Within r²SCAN, monoclinic Gd$_2$Si$_2$O$_7$ [P2$_1$/c] is found to have a second-order elastic constant C$_{44}$ of 44.2 GPa, a second-order elastic constant C$_{55}$ of 46.3 GPa, a second-order elastic constant C$_{66}$ of 35.6 GPa, a second-order elastic constant C$_{15}$ of 9.4 GPa, a second-order elastic constant C$_{25}$ of 14.1 GPa and a second-order elastic constant C$_{35}$ of 26.1 GPa.